First-principles data

CaC6 in P6_3/mmc, spin-orbit: if heavy | anisotropic Eliashberg theory in r2SCAN | superconducting transition temperature from anisotropic Eliashberg theory in r2SCAN, including any correction for spin-orbit coupling: 15.5 K
Al5Nb in P6_322 | anisotropic Eliashberg theory in r2SCAN | superconducting transition temperature from anisotropic Eliashberg theory in r2SCAN, including any correction for spin-orbit coupling: 13.7 K
Zr2Sc2YN5 in C2/m, spin-orbit: if heavy | anisotropic Eliashberg theory in r2SCAN | superconducting transition temperature from anisotropic Eliashberg theory in r2SCAN, including any correction for spin-orbit coupling: 0.7 K
Pd2Nb7Li3 in P4/mmm, spin-orbit: if heavy | anisotropic Eliashberg theory in r2SCAN | superconducting transition temperature from anisotropic Eliashberg theory in r2SCAN, including any correction for spin-orbit coupling: 6.8 K